DFT results

- hexagonal YFeO$_{3}$ (No. 185): HSE calculated smallest direct band-gap energy E$_{g}$,dir 3.05 eV, D$_{calc}$ 5.15 g/cm3, E$_{hull}$ (compound itself excluded from the hull) 14 meV per atom; vs experiment: YFeO3 (Pnma): band gap = 2.6 eV (n-type electrode); YFeO3 (perovskite, Pnma): density = 5.667 g/cm³ (from unit-cell volume)
- barium iron telluride BaFeTe$_{3}$ (No. 14): r²SCAN average volume per atom 33 Å^3/atom
- VCr$_{3}$Ru$_{4}$Pt$_{3}$Be$_{3}$ (No. 25): r²SCAN D$_{calc}$ 11.73 g/cm3, E$_{hull}$ (compound itself excluded from the hull) 125 meV per atom, cohesive energy 5.21 eV atom⁻¹, electronic density of states at the Fermi level N(E$_{F}$) 0.54 per eV per atom
- intermetallic MnCoAl$_{2}$ (No. 123): r²SCAN maximum local magnetic moment 2.89 Bohr magnetons, magnetization 0.60 T, absolute DOS spin polarization at E$_{F}$ 10 %, energy by which FM order is favored over the best competing order 58 meV per magnetic atom
- Hg$_{3}$Sb$_{2}$Se$_{3}$ (No. 160): r²SCAN+D4 D$_{calc}$ 7.63 g/cm3
- sodium iron aluminum hydride NaFeAlH$_{6}$ (No. 149): r²SCAN formation enthalpy -0.2 eV atom⁻¹
- intermetallic WOs$_{9}$ (No. 194): r²SCAN formation enthalpy 0.0 eV atom⁻¹
- nickel chromium oxide NiCr$_{3}$O$_{6}$ (No. 146): HSE net spin moment 0.0 μB/atom